Computed values

ScZr₂TlC₂S₂ [R3m, rhombohedral]; r²SCAN; mass density 6.24 g/cc; cohesive energy per atom 5.97 eV/atom; electronic DOS g(EF) 0.103 per eV per atom
Al4BiSb3 [I-42m]; r2SCAN+rVV10; magnetic moment 0.00 Bohr magnetons per atom